Simulation summary

Compound	Symmetry	Method	Optical absorption edge at 1 μm⁻¹ (direct transitions only) [eV]	Calculated excess of the optical onset over the energy gap [eV]	Optical absorption edge at 10 μm⁻¹ (direct transitions only) [eV]	Direct-transition absorption coefficient α(589 nm) [per μm]	Ideal solar cell efficiency η (thickness L = 0.5 μm, direct absorption) [%]
LaY3(BO3)4	R32	r2SCAN shifted to the HSE06 gap	6.70	0.24	6.98	0.00	0.0
C20H34N2NiO4P2S4	P-1	r2SCAN+rVV10 shifted to the HSE06 gap	3.72	0.16	4.51	0.00	0.3